| Formula | Symmetry | Method | Volume [Å³ per atom] |
|---|---|---|---|
| hexagonal BaNi9P5 | P6_3/mmc, #194 | r²SCAN | 13.1 |